| compound | system | theory | remark | ε∞ (mean) |
|---|---|---|---|---|
| Ga/Ta co-doped tetragonal Hf₀.₅Zr₀.₅O₂ (P42/nmc) with 6.25% Ga and 6.25% Ta on the cation sites | no applied stress, one SQS realization with cell contents Hf₁₄Zr₁₄Ga₂Ta₂O₆₄ | PBEsol | not checked against measurements; the tetragonal cell is distorted, and is tetragonal only on average; the cell is held, and may deform if free | 5.29 |
| m-phase ZrO₂ (P21/c) containing aluminum at 12.5% and niobium at 12.5% of all cations | no applied stress, one SQS realization with cell contents Zr₂₄Al₄Nb₄O₆₄ | HSE06 | not checked against measurements | 4.53 |